Computed values

PBE run on ZrSi2O6 in #21 finished: ΔHf = -2.95 eV per atom
PBE run on ordered Na0.25Li1.75O in #8, +1% biaxial strain in the (010) plane finished: electron effective mass m* = 0.65 m₀